First-principles data

Ti₃V₂N₄ (No. 12), (001) surface plane, 6.2 Å thick film | DFT (r2SCAN) | specific surface energy 2.51 J/m²
USi (uranium monosilicide) (No. 62) | DFT (LDA) | DOS within ~0.2 eV of EF 2.259 states/eV per atom | spin polarisation near the Fermi level 23.72 % | maximum atom-resolved spin moment 0.875 μ_B
LiCrSe2 (R-3m), (11-20) surface, 11.0 Å film | DFT-PBEsol | specific surface energy 0.86 J/m²
CdTe (Pbca), (010) surface, 9.2 Å film | DFT (r2SCAN) | ionization potential 5.69 eV [lab value: CdTe (F-43m): ionisation energy 5.8 eV]